According to GFN1-xTB (tight binding), Ga7AlN8 in P3m1 (+1% biaxial strain in the (0001) plane) has an energy difference ΔE with respect to the unstrained lattice of 1.697 meV atom⁻¹ and a mean in-plane normal stress in the tension-positive convention of 2.056 GPa. According to r2SCAN meta-GGA, Hf3Nb2N5 in R-3m (+1% uniaxial strain along [1-100], other dimensions held) has a theoretical VBM–CBM gap of 0.00 eV.